Simulation summary

crystal; case; functional; remark; log10 of the uptake rate ratio of W(110) to SiO2 at 150 °C; log10 of the uptake rate ratio of W(110) to SiO2 at 250 °C
bare W(110) versus amorphous SiO2 with 4.1 OH per nm²; "initial uptake of tetrakis(dimethylamido)zirconium after the inhibitor (dimethylamino)trimethylsilane (100 Pa; a full layer wherever it stays), precursor at 10 Pa"; transition-state theory on rev-vdW-DF2//r2SCAN+rVV10 (no better than guessing on published processes); "this method missed its lab check on sticking probabilities; first steps on ideal surfaces, not a film's selectivity; one patch of a glass that a learned potential made; the slab has a lower form; this approach missed its lab check on selectivity; uptake on SiO2 may be too high; uptake on W(110) may be too high"; 8.4; 6.6